Simulation summary

When interstitial H in rhombohedral YOF (space group R-3m) (with the pure elements as reservoirs) is calculated with rev-vdW-DF2 with HSE06 band edges (remark: a lower state may be missing; not checked against measurements), the defect formation energy at mid-gap is 0.90 eV and the favored charge state for the Fermi level at the gap center is 1 e.
We ran r2SCAN with semicore states on a Zn atom (bonded to 4 O at 1.98 to 2.00 Å) in In-Zn-O in the amorphous phase (In:Zn at. ratio 1:1) (pristine structure from quench run 2) (remark: such values missed their lab check; a learned potential made the glass) and found that its ⁶⁷Zn quadrupole coupling C_Q (eQV_zz/h) is -9.2 MHz.
When the gas-phase reaction CH3C(CH2)NCH2 → CH2CCH2 + CH2NH is calculated with CCSD(T)//PBE0-D3(BJ) (remark: not checked against measurements), the 298 K enthalpy of reaction is 143.0 kJ mol⁻¹.
We ran r²SCAN on Si-terminated C11b MoSi2(001) with a flat, clean surface (cut with its top layer 1.29 Å above the next (Mo) layer, primitive surface cell) (remark: not checked against measurements) and found that its fraction of electrons reflected into a different band is 0.00.
We ran LDA on r2SCAN+rVV10 geometries on yttrium substituting for aluminum at the 180-degree domain wall on (21-30) in wurtzite AlN (charge state 0, one defect per 83 Å² of an IDB* kinked every 2½ cells, wall step displacing the kinks, +4% biaxial strain perpendicular to the polarization) (remark: not checked against measurements) and found that its barrier to the wall stepping through the defect in the more favourable direction is 0.424 eV, its energy barrier for the domain wall to step through the defect in the harder direction is 0.440 eV, its highest overall energy barrier for domain-wall motion past the defect in the easier direction is 0.796 eV, its ΔE_barrier for the DW to pass the defect, overall, harder direction is 0.835 eV and its ΔE‡ for motion of the undefected domain wall, same area of wall is 0.598 eV.
When one Cl atom replacing one O atom in amorphous In-Ga-Zn oxide (In:Ga:Zn atomic ratio 1:1:2) (where the host O had bonds of 1.90, 2.08, 2.09 and 2.25 Å to Ga, Zn, In and Zn, respectively) is calculated with HSE (remark: a learned potential made the glass; not checked against measurements; one site in one model; includes a lasting rearrangement of the glass), the (-1/+1) level's depth below the conduction band minimum is -0.51 eV.
When the Hf_i defect in hexagonal lanthanum(III) oxide (space group P-3m1) (in the lowest-energy configuration along its migration path) is calculated with GGA-PBEsol (remark: not checked against measurements), the relaxation volume in charge state +4 with the Fermi level at the valence band maximum is 38.7 Å³ and the relaxation volume (charge state +4, electron reservoir at the CBM) is 40.0 Å³.
We ran transition-state theory on r2SCAN+rVV10 on the reaction Hf(OtBu)4 → C16H35HfO4* + H* (by C-H scission; Hf(OtBu)4 = tetrakis(tert-butoxo)hafnium) at a full inhibitor layer of pyridine (bound by pyridine → C5H4N* + ½ H2; 4.7 per nm²) on bare tungsten(110) (cell footprint 1.48 nm², gas pressure set to 10 Pa) (remark: not checked against measurements; the inhibitors move aside, over an unknown barrier; with estimated vibrations) and found that its Arrhenius E_a of the reaction from the adsorbed state at 250 °C is 2.73 eV, its log10 of the prefactor of the reaction from the adsorbed state in s⁻¹ at 250 °C is 9.7, its lg(k/s⁻¹) for the reaction starting from the adsorbed state, 250 °C is -16.6, its common logarithm of the rate coefficient for the reverse process (per second) at 250 °C is 9.4 and its log10 of the reaction probability at 250 °C is -29.4.
When the reaction MoOF5* + H2 → MoHOF4* + HF on amorphous HfO2 with 6.7 OH per nm², carrying the product of MoF6 → MoF5* + F* (with one of the surface's O pulled off it and onto the Mo in the product's settled form) (1.19 nm² cell, gas at 10 Pa) is calculated with transition-state theory on r2SCAN+rVV10 (remark: not checked against measurements; one patch of a glass that a learned potential made; the precursor's own reaction is doubtful; with estimated vibrations), the Arrhenius activation energy for desorption of the gaseous product at 250 °C is 0.67 eV, the log10 of the attempt frequency for desorption of the volatile product in s⁻¹ at 250 °C is 15.8 and the log10 of the rate coefficient for desorption of the gaseous product in s⁻¹ at 250 °C is 9.4.
We ran rev-vdW-DF2//r2SCAN+rVV10 on the reaction Sr(acnac)* + F* → Sr vacancy + SrF(acnac)(g) (acnac = 4-iminopent-2-en-2-olate) at a top Sr atom (originally bonded to 7 F) on (111) SrF2 (1.29 nm² supercell) (remark: not checked against measurements) and found that its E_des of the etch product is 5.26 eV.
We ran RPBE ΔSCF on r2SCAN+rVV10 geometries on an O atom (bonded to C and Hf; accepting an H bond from O; one of 4 alike) of intact adsorbed Hf(OMe)4 on (111)-oriented TiN with O on every N site of the next growth layer and H attached to one of every three such O atoms (at a coverage of 1.08/nm²) (remark: its lab check passed, but had no case like this; an idealized termination; the hole is probably overscreened in this small cell) and found that its O 1s XPS peak position on a Fermi-referenced binding-energy scale calibrated with one measured line is 532.68 eV.
When the reaction SiH2Cl2(g) → SiHCl2* + H* (dissociative adsorption; SiHCl2 goes to the Ge atom and H to the Si atom) at neighbouring atoms of two dimers in one row (bare Si and bare Ge) on clean Si(001)-(2×1) surface (2.36 nm² supercell) is calculated with RPBE//r2SCAN+rVV10 (remark: r2SCAN+rVV10 missed its lab check on barriers; the path was followed in a higher electronic state), the forward reaction barrier from the adsorbed state is 0.43 eV, the transition state energy with respect to the isolated reactants is 0.62 eV, the barrier for the reverse reaction is 1.51 eV and the energetic span δE, max(E_j − E_i) with state j after state i is 0.62 eV.
When the surface step with line direction [-12-10] on the (10-10) plane of ruthenium metal (space group P63/mmc) ((30-31) vicinal slab, no reconstruction, step height 1 layer, terrace width 12.7 Å, short first interlayer spacing on the terrace, lowest-energy step-edge termination (PBEsol), minimum coordination number 8 at Ru, mean for Ru sites of coordination number 10 within 3.15 Å) is calculated with GGA-PBEsol, the atomic shift from the bulk-truncated position perpendicular to the vicinal plane (positive toward the vacuum) is -0.01 Å, the average bond length change relative to bulk is -0.6 % and the centre of the occupied d band (ε_d − E_F) is -3.01 eV.
When an O atom (bonded to 3 In; 2.79 Å from the defect) at an O vacancy holding one H (charge +1; as H on metal; the missing O was bonded to 2 In and 1 Ga; nearest metals In at 2.0 Å, Ga at 2.0 Å, In at 2.1 Å, Ga at 3.0 Å and In at 3.5 Å) in amorphous InGaZnO4 with a low mass density of 5.24 g cm⁻³ is calculated with r²SCAN (remark: such values missed their lab check; a learned potential made the glass), the ¹⁷O quadrupolar coupling constant C_Q is 4.68 MHz and the quadrupole asymmetry parameter η is 0.60.
We ran ωB97M-V//ωB97X-D3(BJ) on the gas-phase dissociation GeMe4⁺ → GeMe3⁺ + CH3 (remark: not checked against measurements) and found that its 0 K dissociation energy is 0.69 eV.
We ran r2SCAN+rVV10//rev-vdW-DF2 on Zr(N(CH3)2)2 adsorbed on Si-terminated ZrSi2(021) (axes c < a < b) (remark: the same calculation in rev-vdW-DF2 missed its lab check) and found that its formation energy (reference phases: Zr(s), CH4(g), NH3(g), H2(g)) is 1.14 eV.